Computed values

- CuInSe2–30% CuGaSe2 solid solution with 10^19 cm⁻³ Na doping, grown at 580 °C (Cu share 0.2, anion share 1): r²SCAN acceptor binding energy 0.0393 eV
- CsSn2I5 in I4/mcm, Te on I's site: the study of a defect (r²SCAN+rVV10, against HSE06's band edges, with one trapped carrier's self-interaction removed) defect formation energy at mid-gap under the most favorable growth conditions 0.56 eV
- CsIn3Br4 (110) in Pmmn, #59: r²SCAN+rVV10 surface energy γ 0.19 J m⁻²
- ordered LiBa0.5Ca0.5H3 in Cm, #8: PBEsol crystallographic density D_x 3.01 g cm⁻³